Simulation summary

With DFT (LDA), we obtain for NTi a formation enthalpy of -2.20 eV per atom. In the lab, it shows a formation enthalpy of -338 kJ/mol (cubic, 298 K).
With MACE-MPA-0 (machine-learned potential), we obtain for As2CrFe (P-3m1, trigonal) (remark: doubtful: it relaxed to a cell whose proportions differ from the given one's by over 8%) a formation enthalpy of -0.12 eV per atom.
With DFT (LDA), we obtain for ordered Sn0.25Ge0.625Si0.125 (P3m1, trigonal) a formation enthalpy of 0.07 eV per atom.
Calculations on NbO8Rb3 (I-42m, tetragonal) with DFT (r2SCAN) (remark: doubtful: it includes the strain energy of another functional's geometry) yield a formation enthalpy of -1.57 eV per atom.
With AM05, we obtain for Ge2Pt7Si2 (P3m1, trigonal) (remark: doubtful: it includes the strain energy of another functional's geometry) a formation enthalpy of -0.44 eV per atom.
Calculations on La2O5V (I4/m, tetragonal) with PBE+U yield a formation enthalpy of -3.33 eV per atom.
Calculations on O6PbSnZr2 (Pmm2, orthorhombic) with DFT (PBEsol) (remark: doubtful: it includes the strain energy of another functional's geometry) yield a formation enthalpy of -2.52 eV per atom.
With SevenNet-l3i5 (machine-learned potential), we obtain for Ni2PBr (R3m) (remark: doubtful: it relaxed to a cell whose proportions differ from the given one's by over 8%) a formation enthalpy of -0.12 eV per atom.
With DFT (PBE), we obtain for Cd3NiS4 (Amm2) a formation enthalpy of -0.44 eV per atom.
Calculations on ordered SnSe0.5Te0.5 (Pmc21, orthorhombic) with DFT (PBE) (remark: doubtful: it includes the strain energy of another functional's geometry) yield a formation enthalpy of -0.28 eV per atom.
With DFT (PBEsol), we obtain for GaH2F (P4/mmm) a formation enthalpy of -0.71 eV per atom.
Calculations on NiPd4Pt3Si8 (Pm, monoclinic) with WC (remark: doubtful: it includes the strain energy of another functional's geometry) yield a formation enthalpy of -0.61 eV per atom.
Calculations on AlN3ScY (P3m1, trigonal) with DFT (PBE) (remark: doubtful: it includes the strain energy of another functional's geometry) yield a formation enthalpy of -1.44 eV per atom.
With revPBE, we obtain for Ge2SiSn3 (P3m1, trigonal) a formation enthalpy of 0.11 eV per atom.
With PBE+D3(BJ), we obtain for AlAs2CuZn (Pmmm, orthorhombic) a formation enthalpy of 0.21 eV per atom.
Calculations on AlN6Sc2Y3 (Cm, monoclinic) with DFT (PBEsol) yield a formation enthalpy of -1.73 eV per atom.
With DFT (r2SCAN), we obtain for In2GaAlSb4 (R3m) a formation enthalpy of -0.22 eV per atom.
With DFT (r2SCAN), we obtain for HfO2PbS (P4/mmm, tetragonal) a formation enthalpy of -2.26 eV per atom.
With SevenNet-l3i5 (machine-learned potential), we obtain for AlHg3 (I4/mmm, tetragonal) (remark: doubtful: it relaxed to a cell whose proportions differ from the given one's by over 8%) a formation enthalpy of 0.13 eV per atom.
Calculations on CuSn4 (Ccce, orthorhombic) with r²SCAN+D3(BJ) yield a formation enthalpy of 0.11 eV per atom.
With DFT (PBEsol), we obtain for ordered Hf0.5Zr0.5O2 (Cmmm, orthorhombic) (remark: doubtful: it includes the strain energy of another functional's geometry) a formation enthalpy of -3.51 eV per atom.
Calculations on GaInN4Sb2 (P3m1, trigonal) with DFT (PBEsol) yield a formation enthalpy of 0.28 eV per atom.
With optB86b-vdW, we obtain for cubic BaO3Ti (Pm-3m, cubic) a formation enthalpy of -3.36 eV per atom. In the lab, BaO3Ti (P4mm) shows a formation enthalpy of -1659.8 kJ/mol (298 K).
Calculations on ordered NbAs0.25P0.75 (Cc, monoclinic) (Cc chemical order, 50% hetero-pairs) with DFT (LDA) yield a formation enthalpy of -1.01 eV per atom.